First-principles data

Q: What does r2SCAN give for platinum dialuminide [Fm-3m] (fluorite-type structure, under a constant hydrostatic tension of 2 GPa, in tension along [100], other stresses relaxed, stress and strain counted from the hydrostatic state) (remark: past the first instability in r2SCAN)?
A: The enthalpy per atom at 40% tensile strain relative to zero strain is 608.4 meV/atom, the enthalpy per atom at 42.5% tensile strain relative to zero strain is 681.5 meV/atom, the enthalpy per atom at 45% tensile strain relative to zero strain is 756.5 meV/atom, the enthalpy per atom at 47.5% tensile strain relative to zero strain is 832.9 meV/atom, the enthalpy per atom at 50% tensile strain relative to zero strain is 910.1 meV/atom and the enthalpy per atom at 52.5% tensile strain relative to zero strain is 987.6 meV/atom.